First-principles data

r²SCAN+rVV10 gives Ti2V2C3 (titanium vanadium carbide) [C2/m] a bulk elastic modulus of 219 GPa.